Computed values

HSE06-D3//r²SCAN+rVV10 predicts that Co2(CO)8 on α-cristobalite SiO2(101) with 4.9 single silanols per nm² (intact molecule, surface coverage 0.61 nm^-2) (remark: the same calculation in r2SCAN+rVV10 missed its lab check) has a binding energy to the surface (negative if bound) of -0.70 eV.